At the HSE06 level, interstitial H near the Si$_{2}$N$_{2}$O/Si(001) interface (1.3 Å into the Si from interface 2, bonded to 2 Si at charge +1, bonded to 1 Si at charge -1) (remark: one site in one model; a metastable level; this method missed its lab check) shows a transition level above valence band of amorphous Si2N2O (0/-1) of 2.35 eV and a transition level below conduction band of amorphous Si2N2O (0/-1) of 2.66 eV.